DFT results

According to r2SCAN meta-GGA, tetragonal Au4Zn (space group #139) has a D_calc of 16.87 g cm⁻³, an average distance from each atom to its closest neighbor of 2.780 Å, a unit-cell parameter a of 2.984 Å, a length of lattice vector c of 18.87 Å and a Zn-site bond length averaged over the 12 nearest neighbours of 2.798 Å.
According to DFT (PBEsol), monoclinic ZrNb2WC4 (space group #12) has a DOS within ~0.2 eV of E_F of 0.384 states/eV per atom.
According to OFR2, CrAs2 (space group Pnnm) (remark: not the ground state; doubtful) has a mean atomic volume of 17.0 Å3/atom.
At the SevenNet-0 (machine-learned potential) level, monoclinic Pt3CoCu6Al2 (space group #8) (remark: without LO-TO splitting) shows an ω_max(Γ) of 342 1/cm.
At the DFT (PBEsol) level, hexagonal BaCo2Si (space group #194) (-2.4% equibiaxial strain in (0001)) shows a mean in-plane stress (negative in compression) of -6.107 GPa.
According to DFT (PBEsol), VWMoMn (space group P42/mmc) has a mean atomic volume of 13.6 Å3/atom.
At the r2SCAN+D3(BJ) level, AuCl3 (space group P21/c) shows an absorption edge at α = 10 μm⁻¹ of 1.881 eV, an optical reflectivity at a wavelength of 589 nm of 28.19 %, a refractive index at 589 nm of 2.859, an optical constant k at λ = 589 nm of 1.016, a refractive index at 193 nm of 1.752 and an optical constant k at λ = 193 nm of 0.487.
According to MACE-MPA-0 (machine-learned potential), orthorhombic IrPt2AgAl4 (space group #47) has an isotropic shear modulus μ (Hill approximation) of 52.91 GPa, a Young's modulus (Voigt–Reuss–Hill average) of 145.0 GPa, a Poisson's ratio ν_H in the Hill approximation of 0.370, an isotropic aggregate V_P of 4.765 km/s, a shear sound speed (polycrystalline) of 2.165 km/s and an elastic-constant Debye temperature T_D of 296.8 K.
At the r2SCAN meta-GGA level, orthorhombic CoCu (space group #51) (under an applied pressure of 20 GPa) shows a Poisson's ratio ν_H in the Hill approximation of 0.399, an isotropic aggregate V_P of 5.947 km/s, a shear sound speed (polycrystalline) of 2.441 km/s and an elastic-constant Debye temperature T_D of 378.4 K.
At the DFT (PBEsol) level, Cs2Ba2PAs (space group P4mm) shows an enthalpy of formation of -0.71 eV/atom.
According to M11, orthorhombic C7H9N (space group #43) has a calculated band-gap energy of 10.19 eV.
According to M06-SX, Rb2LiAsF6 (space group Fm-3m) (-3.6% uniaxial strain along [001], other dimensions held) has a calculated band-gap energy of 6.58 eV.
According to DFT (PBEsol), trigonal CdTiN2 (space group #156) (remark: doubtful: the cell is unstable against strain in DFT) has a C11 of 161.3 GPa, a C12 of 272.8 GPa, a C13 of 110.3 GPa, a C33 of 391.9 GPa and a C44 of 23.34 GPa.
At the r2SCAN meta-GGA level, tetragonal Gd3Si2 (space group #127) shows a mean atomic volume of 24.4 Å3/atom.
According to DFT (PBEsol), FeCo3Ni3 (space group P63/m) (-1.2% biaxial strain in the (0001) plane) has a net spin moment of 1.32 Bohr magnetons per atom.
According to r2SCAN meta-GGA, monoclinic SrV2MoO8 (space group #12) has a largest atomic spin magnetic moment of 1.387 Bohr magnetons.
At the HSE03 level, LaBiH2I4 (space group C2/m) shows a CBM effective mass of 0.52 m0.
According to PET-MAD-S 1.6 (machine-learned potential), tetragonal Mg2Sc2Nb (space group #139) has an isotropic shear modulus μ (Hill approximation) of 25.39 GPa, a Young's modulus (Voigt–Reuss–Hill average) of 65.84 GPa, a C11 of 117.1 GPa, a C12 of 10.37 GPa, a C13 of 38.58 GPa and a C33 of 77.52 GPa.
According to DFT (PBEsol), orthorhombic Cu2Cd3Sn (space group #65) (remark: without LO-TO splitting) has an ω_max(Γ) of 159 1/cm.
At the HSE06 hybrid DFT level, monoclinic CeY3Rh4P4 (space group #5) (+2% biaxial strain parallel to (001), zero out-of-plane strain) (remark: doubtful: the average over energy may be far from the value at the Fermi level itself, and can even change the other way) shows a DOS within ~0.4 eV of E_F of 0.449 states/eV per atom.
At the r2SCAN meta-GGA level, triclinic CuMnGaS3 (space group #1) (↑↑↓↓ spin order) shows a net spin moment of 0.00 Bohr magnetons per atom.
According to PET-OMAD-S (machine-learned potential), CuBS2 (space group I-42d) (-0.8% biaxial strain in the (100) plane) has a strain energy per atom of 0.937 meV atom⁻¹ and a mean in-plane stress (negative in compression) of -1.380 GPa.
At the PET-OMAD-S (machine-learned potential) level, rhombohedral Pd4In3 (space group #148) (uniaxial [1-100] strain of +2.25%) shows a mean atomic volume of 16.8 Å3/atom.
According to rVV10, monoclinic C4H6Te4 (space group #14) (remark: doubtful: the cells may differ in a second way, such as a distortion that only some of them made, so their differences needn't come from the stated change) has a calculated band-gap energy of 0.00 eV.